Calculations on Ir(cyclo-C(CHCH$_{3}$)CHCHCHCH)* → Ir* + cyclo-C(CHCH$_{3}$)CHCHCHCH* on Ir(111) with harmonic transition-state theory on r²SCAN+rVV10//rev-vdW-DF2 (remark: the same calculation in rev-vdW-DF2 missed its lab check on barriers) yield a log10 of the forward rate constant in s⁻¹ at 200 °C of -0.6, a log10 of the forward rate constant in s⁻¹ at 300 °C of 1.7, a log10 of the forward rate constant in s⁻¹ at 400 °C of 3.3 and a log10 of the backward rate constant in site⁻¹ s⁻¹ at 300 °C and unit coverages of 1.9.

With RPBE//rev-vdW-DF2, we obtain for HfN(100) slab with Hf/N termination and a CH$_{3}$ adsorbate layer (periodic surface cell of 1.03 square nanometres) (remark: not checked against measurements; the surface itself rearranges; a forced packing, past saturation; the program warned about an electronic state) an adsorption energy per adsorbate averaged over the adlayer, 12.7 per square nanometre, negative if bound of -0.68 eV.

With RPBE on r²SCAN+rVV10 geometries, we obtain for Pd adatom on freestanding h-BN monolayer with a B vacancy, biaxially stretched by 4% (remark: not checked against measurements; leaving the opening costs more) an out-of-plane migration barrier through the layer from the landing site of 1.15 eV.

Calculations on CNH$_{2}$ adsorbed on the Ru(10$\bar{1}$1) surface with optB88-vdW//rev-vdW-DF2 (remark: the same calculation in rev-vdW-DF2 missed its lab check) yield a reaction energy to form it from the gases CH$_{4}$, NH$_{3}$ and H$_{2}$ of 0.35 eV.

With r²SCAN, we obtain for an interstitial H2 molecule in amorphous InGaZnO4 of low density (5.53 g/cm³) (mean over sites beside voids) (remark: a learned potential made the glass; not checked against measurements) a lowest single-hop diffusion barrier for H$_{2}$ (q = 0) of 0.57 eV and a lowest one-step dissociation barrier of H$_{2}$ to M–H and O–H (charge 0) of 0.69 eV.

With PBEsol, we obtain for hexagonal NbSi$_{2}$ (relaxed using the r2SCAN functional) an areal ballistic conductance for transport normal to the (0001) plane of 0.359 ×10¹⁵ S/m², an areal ballistic conductance for transport normal to the (10$\bar{1}$0) plane of 0.355 ×10¹⁵ S/m², an areal ballistic conductance for transport normal to the (11$\bar{2}$0) plane of 0.365 ×10¹⁵ S/m² and an areal ballistic conductance for transport normal to the (10$\bar{1}$1) plane of 0.382 ×10¹⁵ S/m².

Calculations on the reaction Al(CH3)3(g) → Al(CH3)2* + CH3* (dissociative adsorption; Al(CH3)2 goes to the N rest atom and CH3 to the Ga adatom) at an adatom and the nearest rest atom (bare Ga and bare N) on clean GaN(000-1)-2×2 with Ga adatoms (1.05 nm² cell) with RPBE//r²SCAN+rVV10 (remark: not checked against measurements) yield an adsorption energy before reaction (negative if bound) of -1.21 eV and an energy change on going from the separated reactants to the product of -2.51 eV.

Calculations on the Al$_{3}$Sc(111) slab with one Ti atom substituted at the Al site 4.9 Å below its Al/Sc-terminated surface with BEEF-vdW on rescaled rev-vdW-DF2 geometries (remark: the same calculation in rev-vdW-DF2 missed its lab check on pure metals) yield a reaction energy ΔE for host + Ti(s) → Ti-substituted host + Al(s) of 0.84 eV.

Calculations on an O atom (bonded to 4 In; 3.44 Å from the defect) at an O vacancy holding one H (charge +1; as H on metal; the missing O was bonded to 2 In and 1 Ga; nearest metals In at 2.0 Å, In at 2.1 Å, Ga at 2.8 Å, In at 3.1 Å and Ga at 3.2 Å) in amorphous In-Ga oxide (In:Ga = 2:1) with LAK on r²SCAN geometries (remark: such values missed their lab check; a learned potential made the glass; includes a lasting rearrangement of the glass) yield an oxygen-17 quadrupolar coupling C_Q of 2.52 MHz.

Calculations on a F interstitial defect paired with a C interstitial defect (F$_{\mathrm{i}}$–C$_{\mathrm{i}}$) in diamond cubic Si (Fd$\bar{3}$m) (q = -1) with r²SCAN (remark: such values missed their lab check; one k-point can split like atoms by about 0.3 eV; the frozen core may make Si's shifts 10 to 20% too large) yield a Si 2p E$_{B}$(defective) − E$_{B}$(pristine) in the initial-state picture for an atom 1.0 Å from the defect centre of -0.12 eV, a Si 2p E$_{B}$(defective) − E$_{B}$(pristine) in the initial-state picture for an atom 1.9 Å from the defect centre of -0.38 eV, an initial-state Si 2p core-level binding energy shift relative to the pristine crystal, averaged over 2 atoms at 2.8 Å from the defect center (lower value of 2 inequivalent site types at that distance) of -0.61 eV, a Si 2p BE shift vs. defect-free bulk in the initial-state approximation (single atom 2.8 Å from the defect centre, higher-valued of 2 environments at this distance) of -0.16 eV, a Si 2p E$_{B}$(defective) − E$_{B}$(pristine) in the initial-state picture for an atom 3.0 Å from the defect centre of -0.24 eV and an initial-state Si 2p core-level binding energy shift relative to the pristine crystal, averaged over 2 atoms at 3.6 Å from the defect center (lower value of 2 inequivalent site types at that distance) of -0.51 eV.

Calculations on Re on Zr's site in monoclinic ZrO2 (P21/c) (net spin 1 μB at charge -2 and 0 μB at charge -3) with DD-r²SCAN (remark: one charge is never the lowest (negative U); the spin is unsure; one vibration describes it poorly; such barriers missed their lab check, and real ones can be far lower) yield a classical activation energy for electron capture at charge -2, from the CC diagram of 0.12 eV and an activation barrier for capture of an electron at charge -2, Marcus model of 0.03 eV.

With HSE06, we obtain for O at the As position (O$_{\mathrm{As}}$) in zinc-blende GaAs (energetically preferred configuration in each charge state) a relaxation volume at charge +1, Fermi level at the top of the valence band of -13.5 Å^3, a relaxation volume in charge state +1 with the Fermi level at the conduction band minimum of 5.4 Å^3, a strain derivative of the defect formation energy, dE_f/dε, for biaxial tension in the (001) plane, q = +1, E$_{F}$ at the VBM of 70 meV/%, a strain sensitivity of the defect formation energy under [110] uniaxial tensile stress, signed minimum over orientations (q = +1, Fermi level at VBM) of -4 meV/% and a strain coefficient of the formation energy (tension positive) for uniaxial loading along [110] with free lateral relaxation, most positive over orientations, charge +1, Fermi level at E$_{V}$ of 73 meV/%.

Calculations on BaCu$_{2}$Ga (R$\bar{3}$m) (relaxed using the r2SCAN functional) with LAK + Boltzmann transport with a constant mean free path (remark: the same calculation in r2SCAN missed its lab check; so anisotropic that a polycrystal's value can lie far from the mean) yield a Hall carrier concentration n$_{H}$ at 295 K (from the magnitude of the mean R$_{H}$) of 3.91 ×10²² cm⁻³ and a Hall mobility per nanometre of carrier mean free path (T = 295 K) of 1.10 cm²/(V s).

With harmonic transition-state theory on RPBE//rev-vdW-DF2, we obtain for SiH$_{3}$OC(CH$_{3}$)(CHC(CH$_{3}$)(O))* → SiH$_{3}$* + acac* on Mo(110) (acac: acetylacetonate) (remark: a lower, chelated state may have been missed; it probably has a faster way to split) a log10 of the forward rate constant in s⁻¹ at 200 °C of 9.9, a log10 of the forward rate constant in s⁻¹ at 300 °C of 10.4 and a log10 of the forward rate constant in s⁻¹ at 400 °C of 10.8.

Calculations on a free-standing (011) film of 8 cation layers cut from monoclinic (P21/c) Hf0.5Zr0.5O2 (Hf and Zr in alternate planes, with 1 × (O replaced by NH) on each face per 38 Å² cell) with HSE06 on r²SCAN+rVV10 geometries (remark: not checked against measurements; sensitive to the arrangement of H) yield a vacuum-level difference ΔE$_{vac}$ between the two sides (absolute value) of 0.06 eV and a Δ(E$_{vac}$ − E$_{VBM}$) relative to the bare film (bulk VBM, mean of the two faces) of 0.03 eV.

Calculations on the gas-phase reaction Si(nBu)F3 → SiF3 + nBu with a collision-limit estimate on ωB97M-V//PBE0-D3(BJ) (remark: not checked against measurements) yield a log10 of an upper bound on the high-pressure rate constant in s⁻¹ at 200 °C of -26.1, a log10 of an upper bound on the high-pressure rate constant in s⁻¹ at 300 °C of -18.0 and a log10 of an upper bound on the high-pressure rate constant in s⁻¹ at 400 °C of -12.3.

Calculations on C bound to the Al vacancy in NiAl (Pm$\bar{3}$m) (C next to 5 Ni and 1 Al, host Ni displaced off the lattice sites, including the vacancy's formation, C taken from diamond, removed Al referred to the pure element) with r²SCAN+rVV10 on rescaled r²SCAN geometries (remark: not checked against measurements) yield a solution energy E$_{sol}$ excluding zero-point energy of 4.17 eV.

With r²SCAN, we obtain for an O atom (bonded to 3 In and 1 Ga at 1.96 to 2.31 Å) in amorphous phase of In-Ga-Zn-O with 2:2:1 cation stoichiometry (pristine structure from quench run 1) (remark: such values missed their lab check; a learned potential made the glass) an oxygen-17 quadrupolar coupling C_Q of -2.16 MHz and a quadrupolar asymmetry of 0.62.

Calculations on the etch step (*O)3GeF + HF(g) + H2O(g) → (*O)2GeF2 + *OH + H2O(g) (HF breaking the Ge-O back bond, with H2O as the proton's relay; Ge in place of the reacting Si atom) on α-cristobalite SiO$_{2}$(101) at a single-silanol coverage of 4.9 groups/nm² (lateral cell size: 1.63 nm²) with rev-vdW-DF2//r²SCAN+rVV10 (remark: r2SCAN+rVV10 missed its lab check on barriers; a barrierless path may exist; a higher saddle may lie on the way; a lower path may exist; the saddle covers only a later part of the step) yield an E$_{a}$ (from the adsorbed state) of 1.02 eV and a barrier height relative to the separated reactants of -0.31 eV.

With a collision-limit estimate on ωB97M(2)//PBE0-D3(BJ) with Lindemann falloff, we obtain for the gas-phase reaction CF2O → CFO + F (remark: not checked against measurements) a log10 of the upper-bound first-order rate constant (s⁻¹) at 300 °C under 100 Pa of N$_{2}$ of -33.0.

Calculations on wz-Al$_{0.67}$Sc$_{0.33}$N with a cation-site B concentration of 16.7% ((0001) growth plane, +2% biaxial strain, disorder represented by a single quasi-random Al$_{24}$Sc$_{16}$B$_{8}$N$_{48}$ supercell) with r²SCAN+rVV10 yield a Q$_{Bader}$(Al), mean of 2.49 e, a Q$_{Bader}$(Sc), mean of 1.90 e, a Q$_{Bader}$(B), mean of 2.25 e and a Q$_{Bader}$(N), mean of -2.25 e.

Calculations on substitutional W at the S site in a freestanding 2H-WS$_{2}$ monolayer under a tensile biaxial strain of 2% with HSE06 (remark: such sites, shapes and spins missed their lab check) yield a total spin magnetization for charge state +1 of 1 μ_B, a total spin magnetization for charge state 0 of 2 μ_B and a total spin magnetization for charge state -1 of 3 μ_B.

Calculations on tetragonal (P42/nmc) ZrO2 with Gd on 12.5% of the cation sites and compensating vacancies on 3.12% of the O sites (clamped to the polar phase's (001) plane at 0% biaxial strain, in its own lowest orientation, one quasi-random Zr28Gd4O62 cell) with r²SCAN+rVV10 (remark: not checked against measurements; the tetragonal cell is distorted, and is tetragonal only on average) yield a shortest cell edge in the pseudocubic setting of 5.110 angstrom, an intermediate axis length of the pseudocubic unit cell of 5.132 angstrom and a length of the longest pseudocubic cell edge of 5.293 angstrom.

With ωB97M-V//ωB97X-D3(BJ), we obtain for gaseous Ru(CH3C(CH2)C(CH2)CH2)(CO)3 a 2S+1 (ground state) of 2.

Calculations on an isolated Bi adatom on single-layer WSe$_{2}$ (adsorbed without reacting with the surface) with rev-vdW-DF2 (remark: the same calculation in r2SCAN+rVV10 missed its lab check) yield a binding energy relative to the free atom (positive = bound) of 0.34 eV.

Calculations on 4H hexagonal Ag with HSE06 (remark: not checked against measurements) yield a spin-summed Fermi surface area of 35.4 Å⁻², a ⟨v$_{F}$⟩ of 16.3 ×10⁵ m/s and a DOS at E$_{F}$ of 0.240 states/(eV atom).

With RPBE + transition-state theory with a kT/h prefactor, we obtain for a regular Hf-O bond near the interface of amorphous HfO2 on monolayer MoS2 (2.1 Å into the amorphous HfO2 from interface 1, total charge 0, reaction: Hf-O + H2 → Hf-H + H-O) (remark: one path at one site in one model; not checked against measurements) a log10(k$_{f}$/s⁻¹) with zero-point energy correction at 125 °C of 7.1 and a log10(k$_{f}$/s⁻¹) with zero-point energy correction at 400 °C of 9.7.

With r²SCAN with semicore states, we obtain for an O atom (bonded to 2 In and 2 Zn at 1.98 to 2.27 Å) in amorphous phase of In-Ga-Zn-O with 5:1:6 cation stoichiometry (pristine structure from quench run 4) (remark: such values missed their lab check; a learned potential made the glass) an oxygen-17 quadrupolar coupling C_Q of 2.47 MHz.

Calculations on an extra Mo atom in amorphous Nb2O5 (charge 0, mean over cells) with r²SCAN (remark: not checked against measurements; a learned potential made the glass) yield a barrier to diffuse 10 Å from its lowest-energy site of 2.64 eV.

Calculations on regular Hf-O bonding site near the all-amorphous interface of HfO$_{2}$ on InGaZnO$_{4}$ (1.5 Å into the amorphous HfO2 from interface 2, total charge 0, reaction: Hf-O + H2 → Hf-H + H-O) with r²SCAN (remark: one path at one site in one model; more than one step, with one saddle converged; not checked against measurements) yield an energy at the top of the minimum-energy path relative to the unreacted neutral site and isolated H$_{2}$ of 2.27 eV.

Calculations on layered hexagonal (held flat) Al0.67Sc0.33N with Ca on 12.5% of the cation sites and compensating vacancies on 4.17% of the N sites (stress-free, one quasi-random Al26Sc16Ca6N46 cell) with HSE06 on r²SCAN+rVV10 geometries (remark: not checked against measurements) yield a relative energy (wurtzite phase = 0) of 44.4 meV per formula unit.

Calculations on single Cs atom on freestanding pristine monolayer 1H-WS$_{2}$ with rev-vdW-DF2 on r²SCAN+rVV10 geometries (remark: the same calculation in r2SCAN+rVV10 missed its lab check) yield an E$_{b}$ at the lowest-energy site, relative to the free atom (positive = bound) of 1.40 eV and an E$_{TS}$ (through-sheet penetration, free atom = 0) of 13.36 eV.